Computed values

Within DFT-PBEsol, Ta on In's site in zinc-blende InAs (F-43m) (charge +2) (remark: from a small supercell, whose images affect the defect strongly) is found to have a distance from Ta to As (the 4 nearest As) of 2.49 Å. Ta(Ga) in GaAs (neutral, 2 unpaired electrons) was studied in DFT-PBEsol (remark: from a small supercell, whose images affect the defect strongly), where its distance from Ta to As (the 4 nearest As) equals 2.50 Å and its stretching force constant between Ta and As (the 4 nearest As) equals 9.5 eV/Å².